Simulation summary

* PtRuGeSi (space group P2$_1$): PET-OMat-S (machine-learned potential) volume 14.4 Å^3/atom
* BaSrHf2O6 (space group P4/mmm, #123), +1% (001) biaxial strain: DFT (PBEsol) (remark: doubtful) directional harmonic mean hole mass ⟨1/m$_h$*⟩⁻¹ 1.261 m₀